| formula | symmetry | system | theory | remark | result |
|---|---|---|---|---|---|
| ZrSeTe | C2/m, no. 12 | +1.6% uniaxial deformation along [100] | HSE06 | doubtful | computed lowest direct band-gap energy E_dir 0.429 eV |
| Rb₂InScS₄ | P3̄m1, no. 164 | - | HISS | - | computed lowest direct band-gap energy E_dir 3.677 eV |
| Sr₂AuBiO₆ | C2/m, no. 12 | +0.8% biaxial strain parallel to (010) | r2SCAN+D3(BJ)-ATM | - | computed lowest direct band-gap energy E_dir 1.929 eV |
| PbTa2O6 | P4/mmm | +2.25% uniaxial strain along [001] | LDA | - | computed lowest direct band-gap energy E_dir 2.502 eV |
| Mg₅SSe₄ | R3m, no. 160 | - | DD-RSH-CAM | - | computed lowest direct band-gap energy E_dir 4.466 eV |
| Mg₂SeTe | I4̄2d, no. 122 | - | HSE06 | - | computed lowest direct band-gap energy E_dir 3.221 eV |
| CsK2InCl6 | R3 | +1% biaxial strain in the (0001) plane | HSE06 | - | computed lowest direct band-gap energy E_dir 5.365 eV |
| Hg₂Cd₄S₃Se₃ | P3m1, no. 156 | at the lattice parameters of Hg₂Zn₄S₃Se₃ | sX-LDA | - | computed lowest direct band-gap energy E_dir 0.999 eV |
| CsRbAu₂I₂F₄ | Cm, no. 8 | - | HSEsol | - | computed lowest direct band-gap energy E_dir 1.714 eV |
| Cu₂SnCl₆ | R3, no. 146 | +3% biaxial strain parallel to (0001) | HSE06+D3(BJ) | - | computed lowest direct band-gap energy E_dir 2.389 eV; E(ε) − E(0) 7.859 meV atom⁻¹; mean in-plane stress (negative in compression) 1.765 GPa |
| Zn3STe2 | Imm2 | - | GW (G₀W₀@HSE06) | - | computed lowest direct band-gap energy E_dir 2.514 eV |
| NaGaO₂ | R3̄m, no. 166 | - | DD-RSH-CAM | - | computed lowest direct band-gap energy E_dir 7.185 eV |